DFT results

formula  space group  system  method  remark  E_b (positive if bound) [eV]
nickel monosilicide  Pnma  As_Si-H_i pair, MnP-type, 96 sites, 3.39 Å separation, no host atom shared as a neighbour, H surrounded by 3 Ni and 2 Si  PBEsol on rescaled r2SCAN geometries  not checked against measurements  -0.023
copper  Fm-3m  pair of substitutional Ti and F atoms on the Cu sublattice, 108-site cell, d_pair = 1.90 Å, site-to-site distance 2.53 Å, 4 host neighbors in common  r²SCAN  this method missed its lab check on indium's pairs in Cu and Ag  0.798